Simulation summary

isolated Mo(ads) at step B (triangular microfacet) of Ir(111); transition-state theory on RPBE with r2SCAN+rVV10's prefactor (remark: the same calculation in r2SCAN+rVV10 missed its lab check on barriers); rate constant k(25 °C) per path for descent of the step by hopping 5000 s⁻¹; rate constant k(100 °C) per path for descent of the step by hopping 300000 s⁻¹; rate constant k(250 °C) per path for descent of the step by hopping 3.3e+07 s⁻¹; rate constant k(400 °C) per path for descent of the step by hopping 4.4e+08 s⁻¹
single Ir adatom at an A step (with a square microfacet) of Rh(111); transition-state theory on r2SCAN+rVV10 with PBEsol's prefactor (remark: this method missed its lab check on barriers; the adatom is metastable, as it's lower once it enters or rearranges the surface; the slab's magnetism may be an artefact); rate constant k(25 °C) per path for descent of the step by hopping 8.5 s⁻¹; rate constant k(100 °C) per path for descent of the step by hopping 1600 s⁻¹; rate constant k(250 °C) per path for descent of the step by hopping 640000 s⁻¹; rate constant k(400 °C) per path for descent of the step by hopping 1.8e+07 s⁻¹
single Cu adatom at an A-type step on Cu(111) with 50% Sn in the edge row, at every other site; transition-state theory on PBEsol with r2SCAN+rVV10's prefactor (remark: the same calculation in r2SCAN+rVV10 missed its lab check on barriers; the adatom is metastable, as it's lower once it enters or rearranges the surface; the added element's arrangement is assumed); rate constant k(25 °C) per path for descent of the step by hopping 76 s⁻¹; rate constant k(100 °C) per path for descent of the step by hopping 10000 s⁻¹; rate constant k(250 °C) per path for descent of the step by hopping 2.7e+06 s⁻¹; rate constant k(400 °C) per path for descent of the step by hopping 5.8e+07 s⁻¹